Computed values

MoO2(CH3)Br adsorbed on Mo(111) / rev-vdW-DF2 / shortest adsorbate-surface Mo-Mo bond length 2.50 Å / shortest interfacial Br–Mo bond, adsorbate Br to surface Mo 2.52 Å / shortest interfacial C–Mo bond, adsorbate C to surface Mo 2.35 Å / shortest interfacial O–Mo bond, adsorbate O to surface Mo 2.00 Å / intramolecular Mo–Br bond length of the adsorbed species 2.74 Å / intramolecular Mo–C bond length of the adsorbed species 2.51 Å